{"compound": "monoclinic Ru3Zn(001) surface", "space_group": "P21/m, #11", "method": "r2SCAN meta-GGA", "E_surf [J/m2]": 1.8}
{"compound": "rhombohedral ordered Ge0.125Si0.875C", "space_group": "R3m, #160", "method": "r2SCAN meta-GGA", "calculated band gap [eV]": 1.0}
{"compound": "orthorhombic TiPdSi", "space_group": "Pnma, #62", "method": "r2SCAN meta-GGA", "magnetic moment per atom [μB/atom]": 0.0}
{"compound": "tetragonal CaPbSe2", "space_group": "P4/mmm, #123", "method": "r2SCAN+rVV10", "magnetic moment per atom [μB/atom]": 0.0}
{"compound": "rhombohedral KSr3Pb3Cl13", "space_group": "R3, #146", "method": "r2SCAN meta-GGA", "ρ [g/cm³]": 3.77, "formation energy with respect to competing phases [meV per atom]": 32, "cohesive energy of the solid [eV per atom]": 3.69}
{"compound": "orthorhombic Be3Se2S", "space_group": "Cmc21, #36", "method": "r2SCAN+rVV10", "bulk modulus B0 [GPa]": 87}
{"compound": "hexagonal LiTaMo3S8", "space_group": "P63/mmc, #194", "method": "r2SCAN meta-GGA", "shear modulus [GPa]": 35, "Young's modulus [GPa]": 85}
{"compound": "monoclinic Ca2NiIrO6", "space_group": "P21/c, #14", "method": "r2SCAN+U", "magnetic moment per atom [μB/atom]": 0.0}
{"compound": "rhombohedral YCo3", "space_group": "R-3m, #166", "method": "r2SCAN meta-GGA", "average surface energy of the equilibrium crystal shape [J/m2]": 1.66, "percentage area of the main crystallographic form in the equilibrium habit [%]": 33, "degree of flatness of the equilibrium particle shape": 1, "elongation of the Wulff shape": 1.01, "sphericity of the equilibrium crystal shape": 0.95, "5 nm particle formation energy [eV per atom]": 0.104}
{"compound": "Ge2ON2", "space_group": "Cmc21", "method": "G0W0 with the Bethe-Salpeter equation (from r2SCAN)", "G0W0-BSE energy of the first direct exciton [eV]": 4.95, "calculated exciton binding energy Eb accounted for in the optical band gap [eV]": 0.33}
{"compound": "monoclinic AgCd3InTeSe4", "space_group": "Cm, #8", "method": "r2SCAN+rVV10", "cell volume per atom [Å³ per atom]": 29}
{"compound": "trigonal Mg2Zr", "space_group": "P-3m1, #164", "method": "DFT (PBEsol)", "magnetic moment per atom [μB/atom]": 0.0}
{"compound": "monoclinic Ca4H5(NH)(NH2)", "space_group": "Cm, #8", "method": "DD-r2SCANH", "calculated band gap [eV]": 3.4}
{"compound": "rhombohedral Al6Ge5(01-12) surface", "space_group": "R-3c, #167", "method": "r2SCAN meta-GGA", "valence band maximum below the vacuum level [eV]": 4.6}
{"compound": "orthorhombic NbNi2Te2", "space_group": "Pnma, #62", "method": "r2SCAN+rVV10", "ρ [g/cm³]": 7.78, "formation energy with respect to competing phases [meV per atom]": 7, "cohesive energy of the solid [eV per atom]": 4.72, "Fermi-level density of states [per eV per atom]": 0.54}
{"compound": "hexagonal Ti2VMo2Rh3C4", "space_group": "P63/mmc, #194", "method": "r2SCAN meta-GGA", "cell volume per atom [Å³ per atom]": 11}